Calculated properties

When a pair made of a Ga vacancy and Si replacing Ga in hexagonal GaN (charge +1, spin 3/2, about C1 symmetry, nucleus: Ga with 4 N at 1.93 to 1.94 Å, 1.94 Å from the atom with the most spin) is calculated with hybrid DFT (HSE06) (remark: a state with opposed spins is lower; the ground state is unsure; the isotropic part lacks core polarization), the isotropic hyperfine parameter a(⁶⁹Ga) is -32.5 MHz and the ⁶⁹Ga anisotropic hyperfine parameter b (A∥ = a + 2b) is 1.04 MHz.